{"compound": "an O vacancy with added S near the interface of amorphous HfO2 on amorphous SiO2", "system": "0.3 Å into the amorphous HfO2 from interface 1", "method": "HSE06", "remark": "one site in one model; this method missed its lab check", "isotropic S-33 hyperfine coupling of the atom with the most spin (charge state +1) [MHz]": 22.1}